Within phonons alone in r²SCAN, at 300 K, ScZr4C4O in I4/mmm is found to have a r2SCAN electron mean free path at room temperature, including any spin-orbit correction of 12.6 nm and an electron-phonon resistivity ρ_e-ph at room temperature of 20.51 μΩ·cm.

Within r²SCAN+rVV10, titanium pyrophosphate in Pc is found to have a V/N of 14 Å³/atom.